r2SCAN+U predicts that the (1-10) surface of BaMoF6 (P-1) (ending in F over F and F) has a site-projected magnetic moment of the outermost Mo atoms of 1.07 μB.

r2SCAN meta-GGA gives the (100) surface of Ba2InIrO6 (C2/m) (ending in BaO (out of Ba2InIrO) over 2 O, BaInIr (out of Ba2InIrO) and O) a site-projected magnetic moment of the outermost Ir atoms of 0.73 μB.

r2SCAN meta-GGA predicts that the DyCrB4(211) surface (No. 55) (top layer DyCrB4, then DyCrB4) (remark: 4f moments left out) has a site-projected magnetic moment of the outermost Cr atoms of 2.27 μB.

r2SCAN+U gives the (1-11) surface of rhodonite (manganese metasilicate) (No. 2) (top layer O (out of MnO2), then Mn (out of MnSiO2), O (out of MnO), Mn (out of MnO), SiO2 (out of MnSiO2), O, MnO (out of MnO2) and MnSiO) a site-projected magnetic moment of the outermost Mn atoms of 3.96 μB.

r2SCAN meta-GGA predicts that the (010) surface of Ag2FeSiS4 (Pc) (ending in S over AgFeS) has a site-projected magnetic moment of the outermost Fe atoms of 3.25 μB.

r2SCAN meta-GGA predicts that the ErNi4Au(110) surface (No. 216) (top layer half a plane of Ni, then ErNi2Au) (remark: 4f moments left out) has a site-projected magnetic moment of the outermost Ni atoms of 0.63 μB.

r2SCAN+U predicts that the Cr(BF4)2(10-1) surface (No. 15) (top layer F, then F and B) has a site-projected magnetic moment of the outermost Cr atoms of 3.15 μB.

r2SCAN meta-GGA predicts that the post-perovskite CaRhO3(100) surface (top layer CaRhO3, then CaRhO3) has a site-projected magnetic moment of the outermost Rh atoms of 0.17 μB.

r2SCAN+rVV10 predicts that the Au3F8(010) surface (No. 14) (top layer F, then Au) has a site-projected magnetic moment of the outermost Au atoms of 0.01 μB.

r2SCAN+U gives the (001) surface of manganese(III) hydrogen pyrophosphate (MnHP2O7) (No. 14) (top layer Mn, then HO4) a site-projected magnetic moment of the outermost Mn atoms of 3.23 μB.

r2SCAN meta-GGA gives the Li2CuW2O8(101) surface (No. 2) (top layer O, then Li) a site-projected magnetic moment of the outermost Cu atoms of 0.67 μB.

r2SCAN meta-GGA predicts that the V2FeGe(100) surface (No. 40) (top layer half a plane of V, then VFeGe) has a site-projected magnetic moment of the outermost Fe atoms of 2.25 μB.